First-principles data

Within r²SCAN, LaY5Au4 (space group P4/mmm) is found to have a resistivity times mean free path along worst axis of 27.1 ×10⁻¹⁶ Ω m².

Ba2Au4GeSb3 (space group No. 115) was studied in r2SCAN+rVV10, where its field gradient Vzz (Ba) equals 1.09 ×10²¹ V/m², its field gradient's asymmetry (Ba) equals 0.92, its quadrupole coupling size (Ba) equals 6.20 MHz, its highest NQR line (Ba) equals 3.51 MHz, its field gradient Vzz (Ge) equals -11.3 ×10²¹ V/m² and its field gradient's asymmetry (Ge) equals 0.00.

NiCu4Au2 (space group I4/mmm) was studied in r²SCAN, where its mean interband ε2 from 800 to 2500 nm equals 33.

SrPd4Sb12 (space group No. 204) was studied in r2SCAN+rVV10, where its shear modulus equals 23.3 GPa, its Young's modulus equals 63.7 GPa, its Poisson ratio equals 0.37, its density equals 7.56 g/cm³, its hydrostatic bulk modulus equals 79.8 GPa and its universal anisotropy index equals 0.81.

Within r2SCAN+U, MgMn4O8 (space group No. 2) is found to have a nearest neighbours (Mn–O) of 1.88 Å and a nearest neighbours (Mg–O) of 2.07 Å.

Within r2SCAN+rVV10, Bi5O7F (space group No. 12) is found to have a density of 8.78 g/cm³.

CrNiSi (space group No. 189) was studied in r²SCAN, where its nearest neighbours (Ni–Si) equals 2.27 Å and its nearest neighbours (Cr–Si) equals 2.51 Å.

AgSnH2F8 (space group No. 2) was studied in HSE06, where its sizes of the largest moments within atomic spheres (Ag) equals 0.64 μB.